With PW91, we obtain for the (001) facet of Ni₃Sn₄ intermetallic (C2/m, No. 12) (10.2 Å slab) (remark: doubtful: it includes the strain energy of another functional's geometry) a surface energy per unit area of 1.0 J/m2. Calculations on the (100) surface of KLaTi2O6 (I-42m) (10.9 Å film) with PBEsol yield a surface energy per unit area of 1.0 J/m2. With SCAN, we obtain for the (11-20) surface of wurtzite InSb (P63mc) (9.2 Å film) (remark: doubtful: it includes the strain energy of another functional's geometry) a surface energy per unit area of 0.4 J/m2. Calculations on the (010) surface of Au2O3 (Fdd2) (9.6 Å film) with PBEsol yield a surface energy per unit area of 1.3 J/m2. Measurements on SiO2 (amorphous) find a mean surface energy of 0.259 J/m² (296 K, heat of solution). Calculations on the (100) surface of α-cristobalite SiO2 (P41212) (7.6 Å film) with non-SCC DFTB (tight binding) yield a surface energy per unit area of 0.6 J/m2. Calculations on the (101) surface of MnFe (P4/mmm) (7.9 Å film) with LDA (remark: doubtful: it includes the strain energy of another functional's geometry) yield a surface energy per unit area of 3.1 J/m2. Calculations on the (111) Cu3Au-type Au₃Pd surface (9.3 Å slab) with EAM (force field) yield a surface energy per unit area of 1.1 J/m2. Calculations on the (11-20) surface of CdScInO4 (R3m) (8.7 Å film) with SevenNet-l3i5 (machine-learned potential) yield a surface energy per unit area of 0.9 J/m2. Calculations on the (10-10) surface of HgTe (P3221) (17.8 Å film) with SevenNet-l3i5+D3(BJ) (machine-learned potential) yield a surface energy per unit area of 0.5 J/m2. Calculations on the (100) surface of YTiSi (P4/nmm) (10.1 Å film) with PET-OMat-S (machine-learned potential) yield a surface energy per unit area of 1.5 J/m2. Calculations on the (10-10) facet of titanium niobium nitride (Ti₂NbN₃) (P-3m1, No. 164) (5.2 Å slab) with PBEsol yield a surface energy per unit area of 2.8 J/m2. Calculations on the (010) facet of CoFe intermetallic (Imma, No. 74) (4.0 Å slab) with PBEsol yield a surface energy per unit area of 2.6 J/m2.